DFT results

formula  space group  functional  monolayer electron affinity χ [eV]  vertical distance between the top and bottom atoms of a layer [Å]  interlayer distance in the bulk crystal [Å]  shortest interatomic distance between layers [Å]
C10H11CoNO8  P21  r2SCAN+rVV10  4.71  12.24  10.86  1.52
PtTeBr2  P-1  r2SCAN+rVV10  5.40  6.85  7.80  3.57